Computed values

The (010) surface of Fe11Si (Cmmm) (11.8 Å film) was studied in DFT-PBEsol, where its magnetic moment equals 1.94 μB/atom.
The neutral Sc$_{Ga}$ defect in Ga$_{2}$Zn$_{2}$Pt$_{2}$Sc (No. 166) (28-atom cell, from the pure elements) was studied in r2SCAN+D3(BJ)-ATM+SOC (remark: doubtful: it includes the strain energy of another functional's geometry), where its formation energy equals -1.03 eV.